{"compound": "orthorhombic Na3TaS2Se2", "space_group": "Fmm2, No. 42", "method": "PET-OMAD-S (machine-learned potential)", "lowest optical phonon at the zone centre (negative if imaginary) [cm⁻¹]": 54.51}